DFT results

compound & symmetry & case & theory & remark & E$_m$ (3D) [eV] & maximum saddle-point energy of the dopant-moving jumps, with the lowest dopant–vacancy pair as zero [eV] \\
\hline
HfC & Fm-3m & Sn migration by the vacancy mechanism, on Hf's site, paired with a vacancy of Hf & RPBE on r2SCAN geometries & not checked against measurements; a lower resting form isn't counted; a lower path may be missing; activation energies built on it missed their lab check & 5.34 & 2.01 \\